We ran DD-PBE0 on HSE06 geometries on a pair made of a C interstitial and a Mg-for-Si substitution in 4H-silicon carbide (#186) (4H polytype, charge +1, spin 1/2, on the quasi-cubic site of Si, about Cs symmetry, nucleus: Mg with 5 C at 1.89 to 2.11 Å and 3 Si at 2.32 to 2.55 Å, part of the defect, 1.91 Å from the atom with the most spin) and found that its e²qQ/h for ²⁵Mg is -26.0 MHz and its net spin within the atom's Voronoi cell is 0.022 electrons.

When initially bare diamond(100), with symmetric dimers (2×1), after adsorbing 15.8 Cl per nm² (1.01 nm² cell) is calculated with r2SCAN+rVV10 (remark: a rebuilt layer, which a real surface needn't reach; r2SCAN+rVV10's magnetism here may be an artefact), the number of severed backbonds in the slab cell is 32.